{"formula": "monoclinic Na4Mg4SbP3", "sg": "Cm, no. 8", "xc": "r²SCAN", "hole effective mass (harmonic mean over directions) [m₀]": 0.351, "formation energy referenced to the P63mc phases of NaMgP and NaMgSb [meV atom⁻¹]": 22.35}
{"formula": "triclinic Sn6MgZnO8", "sg": "P1, no. 1", "xc": "GGA-PBEsol", "hole effective mass (harmonic mean over directions) [m₀]": 1.047, "formation energy referenced to the P-1 phases of Sn3ZnO4 and Sn3MgO4 [meV atom⁻¹]": -0.559}